First-principles data

## SbAsTeSe2 (R3m)
r²SCAN+rVV10 shifted to the HSE06 gap results
calculated energy difference ΔE (absorption onset minus band gap): 0.33 eV
direct optical absorption onset E_onset at 10 μm⁻¹: 1.15 eV
589 nm absorption coefficient due to k-conserving transitions: 66 per μm
ideal solar cell efficiency for a 0.5 μm thick absorber with direct absorption only: 12.0 %

## Hg2Ru2O7 (Fd-3m)
DFT-r2SCAN results
net spin moment: 0.00 μB per atom

## RaLi3Sb2 (#12)
r²SCAN+rVV10 shifted to the HSE06 gap results
refractive index at 589 nm for light polarized along b: 3.35
refractive index n at 589 nm for polarisation normal to (100): 3.47
RI at 589 nm (along c): 3.70

## Mn5SnCl12 (C2/m)
r²SCAN+U+rVV10 results
Curie point T_c: 15 K
mean-field ordering temperature: 25 K
Curie–Weiss θ: 20 K
magnon energy bandwidth: 3.9 meV

## WMoGe4 (P4/mmm)
DFT-r2SCAN results
nearest-neighbour spacing d(Ge–Ge): 2.64 angstrom
NN Mo–Ge separation: 2.70 angstrom
NN W–Ge separation: 2.70 angstrom

## MoNi6Cu (P4/mmm)
DFT-r2SCAN results
avg. Bader vol. (Mo): 12.5 Å3
avg. Bader vol. (Ni): 10.9 Å3
avg. Bader vol. (Cu): 10.8 Å3

## Al2Ni6Nb3 (#229)
DFT-r2SCAN results
interband part of Im ε(ω) at a photon energy of 3 eV: 16
interband part of Im ε(ω) at a photon energy of 5 eV: 8.0

## Ag2V3PoS6 (P-62m)
DFT-r2SCAN results
S 3p electron count per atom (filled states): 4.5
centroid of the occupied S 3p PDOS (E_VBM = 0): -4.00 eV